{"formula": "hexagonal WC", "sg": "P-6m2", "case": "single copper impurity atom", "xc": "r²SCAN", "solution enthalpy ΔH_sol of copper [eV]": 4.23, "heat of solution of copper at its solubility limit [eV]": 4.23, "volume change per Cu solute atom [Å3]": -0.9, "solution enthalpy difference (at saturation minus from the element) [eV]": 0.00}